Computed values

According to r2SCAN with a full core hole, an O atom (neighbours Ga at 1.85 Å (which has 4 O), In at 2.03 Å (4 O), In at 2.18 Å (5 O); 2.21 Å from the defect) at an O vacancy (charge +2; the missing O was bonded to 3 In and 1 Ga; nearest metals In at 2.2 Å, In at 2.3 Å, In at 2.5 Å, Ga at 2.6 Å and Ga at 3.1 Å) in amorphous In-Ga-Zn oxide (In:Ga:Zn = 2:1:3) (remark: such values missed their lab check; a learned potential made the glass) has a shift of the onset of the O K-edge absorption (relative to the same atom without the defect) of 0.19 eV and a shift of the centroid of the O K-edge absorption (relative to the same atom without the defect) of -0.04 eV. According to LAK with a full core hole on r2SCAN geometries, an O atom (of a hydroxyl; neighbours Zn at 2.04 Å (which has 4 O), Zn at 2.22 Å (5 O), In at 2.52 Å (6 O); H at 0.970 Å; 0.97 Å from the defect) at interstitial H (charge +1; as a hydroxyl; nearest metals Zn at 2.4 Å, Ga at 2.6 Å, Zn at 2.6 Å, Zn at 2.7 Å and In at 2.8 Å) in amorphous In-Ga-Zn oxide (In:Ga:Zn = 5:1:6) (remark: such values missed their lab check; a learned potential made the glass) has a shift of the onset of the O K-edge absorption (relative to the same atom without the defect) of 1.79 eV and a shift of the centroid of the O K-edge absorption (relative to the same atom without the defect) of 0.69 eV. According to r2SCAN with a full core hole, an O atom (neighbours In at 2.14 Å (which has 6 O), In at 2.16 Å (6 O), In at 2.17 Å (5 O), In at 2.21 Å (5 O); 3.04 Å from the defect) at an O vacancy (charge 0; the missing O was bonded to 3 In; nearest metals In at 2.3 Å, In at 2.3 Å, In at 2.4 Å, In at 2.8 Å and In at 3.2 Å) in amorphous oxide of In and Zn in the atomic ratio 5:1 (remark: such values missed their lab check; a learned potential made the glass) has a shift of the onset of the O K-edge absorption (relative to the same atom without the defect) of -0.34 eV and a shift of the centroid of the O K-edge absorption (relative to the same atom without the defect) of -0.10 eV. According to r2SCAN with a full core hole, an O atom (neighbours Zn at 2.01 Å (which has 4 O), In at 2.03 Å (4 O), In at 2.17 Å (6 O), In at 2.23 Å (6 O); 3.92 Å from the defect) at an O vacancy (charge +2; the missing O was bonded to 3 In and 1 Zn; nearest metals In at 2.3 Å, Zn at 2.4 Å, In at 2.7 Å, In at 2.8 Å and In at 3.0 Å) in amorphous oxide of In and Zn in the atomic ratio 2:1 (remark: such values missed their lab check; a learned potential made the glass; includes a lasting rearrangement of the glass) has a shift of the onset of the O K-edge absorption (relative to the same atom without the defect) of 0.20 eV and a shift of the centroid of the O K-edge absorption (relative to the same atom without the defect) of 0.03 eV. According to r2SCAN with a full core hole, an O atom (neighbours Ga at 1.89 Å (which has 3 O), Ga at 1.89 Å (4 O), Zn at 1.95 Å (4 O); 3.06 Å from the defect) at an O vacancy (charge 0; the missing O was bonded to 3 Ga; nearest metals Ga at 1.3 Å, Ga at 1.8 Å, Ga at 2.9 Å, Zn at 3.4 Å and Ga at 3.5 Å) in amorphous oxide of Ga and Zn in the atomic ratio 2:1 (remark: such values missed their lab check; a learned potential made the glass; includes a lasting rearrangement of the glass) has a shift of the onset of the O K-edge absorption (relative to the same atom without the defect) of -0.42 eV and a shift of the centroid of the O K-edge absorption (relative to the same atom without the defect) of 0.15 eV. According to r2SCAN with a full core hole, an O atom (neighbours Ga at 1.90 Å (which has 5 O), In at 2.01 Å (4 O), In at 2.03 Å (5 O); 2.67 Å from the defect) at an O vacancy (charge 0; the missing O was bonded to 4 In; nearest metals In at 1.9 Å, In at 2.3 Å, In at 2.6 Å, In at 2.6 Å and In at 2.8 Å) in amorphous indium gallium zinc oxide with an atomic ratio of In:Ga:Zn = 3:1:1 (remark: such values missed their lab check; a learned potential made the glass; it may ionize in a larger cell) has a shift of the onset of the O K-edge absorption (relative to the same atom without the defect) of -0.36 eV and a shift of the centroid of the O K-edge absorption (relative to the same atom without the defect) of -0.02 eV. According to r2SCAN with a full core hole, an O atom (neighbours Ga at 1.81 Å (which has 4 O), Ga at 1.82 Å (4 O), Ga at 1.92 Å (3 O); 3.01 Å from the defect) at an O vacancy (charge 0; the missing O was bonded to 3 Ga; nearest metals Ga at 1.6 Å, Ga at 1.6 Å, Ga at 2.7 Å, Ga at 3.1 Å and Ga at 3.6 Å) in non-crystalline Ga2O3 (remark: such values missed their lab check; a learned potential made the glass) has a shift of the onset of the O K-edge absorption (relative to the same atom without the defect) of -0.47 eV and a shift of the centroid of the O K-edge absorption (relative to the same atom without the defect) of 0.14 eV. According to LAK with a full core hole on r2SCAN geometries, an O atom (neighbours In at 2.09 Å (which has 5 O), In at 2.12 Å (5 O), In at 2.15 Å (4 O); 2.46 Å from the defect) at an O vacancy (charge 0; the missing O was bonded to 3 In; nearest metals In at 1.7 Å, In at 1.9 Å, In at 2.0 Å, Zn at 3.1 Å and Zn at 3.4 Å) in amorphous InGaZnO4 of low density (4.75 g/cm³) (remark: such values missed their lab check; a learned potential made the glass) has a shift of the onset of the O K-edge absorption (relative to the same atom without the defect) of -0.23 eV and a shift of the centroid of the O K-edge absorption (relative to the same atom without the defect) of -0.03 eV. At the r2SCAN with half a core hole level, an O atom (neighbours Ga at 1.87 Å (which has 4 O), Ga at 1.99 Å (5 O), In at 2.06 Å (4 O); 3.91 Å from the defect) at an O vacancy (charge 0; the missing O was bonded to 3 Ga; nearest metals Ga at 1.4 Å, Ga at 1.9 Å, Ga at 2.3 Å, In at 3.4 Å and Ga at 3.7 Å) in amorphous oxide of In and Ga in the atomic ratio 1:1 (remark: such values missed their lab check; a learned potential made the glass) shows a shift of the onset of the O K-edge absorption (relative to the same atom without the defect) of -0.40 eV and a shift of the centroid of the O K-edge absorption (relative to the same atom without the defect) of 0.30 eV. According to r2SCAN with a full core hole, an O atom (neighbours Zn at 1.90 Å (which has 3 O), In at 2.11 Å (5 O), In at 2.14 Å (6 O), In at 2.46 Å (6 O); 2.28 Å from the defect) at an O vacancy (charge +2; the missing O was bonded to 2 In and 1 Zn; nearest metals In at 2.3 Å, Zn at 2.4 Å, In at 2.6 Å, Zn at 2.9 Å and In at 3.1 Å) in amorphous indium gallium zinc oxide with an atomic ratio of In:Ga:Zn = 4:1:1 (remark: such values missed their lab check; a learned potential made the glass) has a shift of the onset of the O K-edge absorption (relative to the same atom without the defect) of 0.11 eV and a shift of the centroid of the O K-edge absorption (relative to the same atom without the defect) of -0.27 eV. According to r2SCAN with half a core hole, an O atom (neighbours Ga at 1.89 Å (which has 4 O), Ga at 1.90 Å (4 O), Ga at 1.99 Å (4 O), Zn at 2.48 Å (4 O); 2.62 Å from the defect) at an O vacancy (charge +2; the missing O was bonded to 1 Ga and 3 Zn; nearest metals Ga at 2.2 Å, Zn at 2.7 Å, Zn at 2.8 Å, Zn at 2.8 Å and Zn at 3.1 Å) in amorphous oxide of Ga and Zn in the atomic ratio 1:1 (remark: such values missed their lab check; a learned potential made the glass; includes a lasting rearrangement of the glass) has a shift of the onset of the O K-edge absorption (relative to the same atom without the defect) of 0.25 eV and a shift of the centroid of the O K-edge absorption (relative to the same atom without the defect) of -0.20 eV. According to LAK with a full core hole on r2SCAN geometries, an O atom (of a hydroxyl; neighbours In at 2.22 Å (which has 5 O), In at 2.30 Å (6 O), In at 2.38 Å (6 O); H at 0.980 Å; 0.98 Å from the defect) at interstitial H (charge +1; as a hydroxyl; nearest metals In at 2.4 Å, In at 2.6 Å, In at 2.7 Å, In at 2.9 Å and In at 3.0 Å) in non-crystalline In2O3 (remark: such values missed their lab check; a learned potential made the glass) has a shift of the onset of the O K-edge absorption (relative to the same atom without the defect) of 2.29 eV and a shift of the centroid of the O K-edge absorption (relative to the same atom without the defect) of 1.09 eV. According to LAK with a full core hole on r2SCAN geometries, an O atom (of a hydroxyl; neighbours Ga at 1.88 Å (which has 5 O), In at 2.21 Å (6 O); H at 0.971 Å; 0.97 Å from the defect) at interstitial H (charge +1; as a hydroxyl; nearest metals Ga at 2.4 Å, In at 2.4 Å, Zn at 2.5 Å, Ga at 2.6 Å and Ga at 2.9 Å) in amorphous In-Ga-Zn oxide (In:Ga:Zn = 2:3:1) (remark: such values missed their lab check; a learned potential made the glass) has a shift of the onset of the O K-edge absorption (relative to the same atom without the defect) of 2.06 eV and a shift of the centroid of the O K-edge absorption (relative to the same atom without the defect) of 0.67 eV. At the LAK with a full core hole on r2SCAN geometries level, the O atom (of those within 4 Å) whose 1s level changes most at an O vacancy (charge 0) in amorphous oxide of In and Ga in the atomic ratio 2:1 (remark: such values missed their lab check; a learned potential made the glass; some sites may ionize in a larger cell; some sites aren't minima in HSE06; some sites include a lasting rearrangement of the glass) shows a shift of the onset of the O K-edge absorption (relative to the same atom without the defect, mean over the 8 sites where it's bonded to 3 In and 1 Ga) of -0.35 eV, a shift of the onset of the O K-edge absorption (relative to the same atom without the defect, mean over the 3 sites where it's bonded to 4 In) of -0.30 eV, a shift of the onset of the O K-edge absorption (relative to the same atom without the defect, mean over the 5 sites where it's bonded to 1 In and 2 Ga) of 0.16 eV, a shift of the centroid of the O K-edge absorption (relative to the same atom without the defect, mean over 29 sites) of -0.08 eV, a shift of the centroid of the O K-edge absorption (relative to the same atom without the defect, lowest of 29 sites) of -0.33 eV and a shift of the centroid of the O K-edge absorption (relative to the same atom without the defect, highest of 29 sites) of 0.19 eV. According to r2SCAN with half a core hole, an O atom (neighbours Ga at 1.87 Å (which has 4 O), Zn at 2.19 Å (4 O), In at 2.31 Å (5 O), In at 2.35 Å (5 O); 2.79 Å from the defect) at an O vacancy (charge +2; the missing O was bonded to 3 In and 1 Zn; nearest metals In at 2.4 Å, In at 2.4 Å, In at 2.4 Å, Zn at 2.9 Å and In at 3.2 Å) in amorphous indium gallium zinc oxide with an atomic ratio of In:Ga:Zn = 3:1:2 (remark: such values missed their lab check; a learned potential made the glass) has a shift of the onset of the O K-edge absorption (relative to the same atom without the defect) of -0.38 eV and a shift of the centroid of the O K-edge absorption (relative to the same atom without the defect) of -0.42 eV. At the LAK with a full core hole on r2SCAN geometries level, an O atom (neighbours Ga at 1.82 Å (which has 4 O), Ga at 1.88 Å (4 O), Ga at 2.04 Å (4 O); 2.3 Å from the defect) at an O vacancy (charge 0; the missing O was bonded to 3 Ga; nearest metals Ga at 1.5 Å, Ga at 1.6 Å, Ga at 2.2 Å, Ga at 3.5 Å and Ga at 3.9 Å) in amorphous oxide of In and Ga in the atomic ratio 1:5 (remark: such values missed their lab check; a learned potential made the glass) shows a shift of the onset of the O K-edge absorption (relative to the same atom without the defect) of -0.31 eV and a shift of the centroid of the O K-edge absorption (relative to the same atom without the defect) of -0.35 eV. At the r2SCAN with half a core hole level, an O atom (neighbours Ga at 1.82 Å (which has 4 O), Ga at 1.89 Å (4 O), Ga at 1.91 Å (4 O); 2.5 Å from the defect) at an O vacancy (charge +2; the missing O was bonded to 2 Ga and 2 Zn; nearest metals Zn at 2.1 Å, Ga at 2.2 Å, Ga at 2.5 Å, Zn at 2.6 Å and Zn at 3.1 Å) in amorphous oxide of Ga and Zn in the atomic ratio 1:2 (remark: such values missed their lab check; a learned potential made the glass; includes a lasting rearrangement of the glass) shows a shift of the onset of the O K-edge absorption (relative to the same atom without the defect) of 0.22 eV and a shift of the centroid of the O K-edge absorption (relative to the same atom without the defect) of -0.06 eV. At the r2SCAN with half a core hole level, an O atom (neighbours Zn at 1.93 Å (which has 5 O), Zn at 1.95 Å (4 O), Ga at 2.05 Å (5 O), In at 2.47 Å (4 O); 3.47 Å from the defect) at an O vacancy (charge 0; the missing O was bonded to 1 In, 1 Ga and 1 Zn; nearest metals Ga at 1.5 Å, In at 1.8 Å, Zn at 2.5 Å, Ga at 3.3 Å and Ga at 3.5 Å) in amorphous indium gallium zinc oxide with an atomic ratio of In:Ga:Zn = 1:4:1 (remark: such values missed their lab check; a learned potential made the glass) shows a shift of the onset of the O K-edge absorption (relative to the same atom without the defect) of -0.43 eV and a shift of the centroid of the O K-edge absorption (relative to the same atom without the defect) of 0.01 eV. At the r2SCAN with a full core hole level, an O atom (neighbours Zn at 1.95 Å (which has 4 O), Zn at 1.98 Å (4 O), In at 2.13 Å (5 O), In at 2.28 Å (5 O); 2.48 Å from the defect) at an O vacancy (charge 0; the missing O was bonded to 2 In and 2 Zn; nearest metals Zn at 1.7 Å, In at 1.9 Å, In at 2.3 Å, Zn at 2.3 Å and Zn at 2.9 Å) in amorphous oxide of In and Zn in the atomic ratio 1:5 (remark: such values missed their lab check; a learned potential made the glass; it may ionize in a larger cell) shows a shift of the onset of the O K-edge absorption (relative to the same atom without the defect) of -0.15 eV and a shift of the centroid of the O K-edge absorption (relative to the same atom without the defect) of -0.21 eV. According to LAK with a full core hole on r2SCAN geometries, an O atom (neighbours Zn at 1.89 Å (which has 3 O), Zn at 1.95 Å (4 O), Zn at 1.97 Å (5 O), In at 2.14 Å (5 O); 2.17 Å from the defect) at an O vacancy (charge 0; the missing O was bonded to 1 In and 3 Zn; nearest metals In at 1.7 Å, Zn at 1.8 Å, Zn at 2.1 Å, Zn at 2.5 Å and In at 3.3 Å) in amorphous oxide of In and Zn in the atomic ratio 1:3 (remark: such values missed their lab check; a learned potential made the glass; it may ionize in a larger cell) has a shift of the onset of the O K-edge absorption (relative to the same atom without the defect) of 0.15 eV and a shift of the centroid of the O K-edge absorption (relative to the same atom without the defect) of 0.12 eV.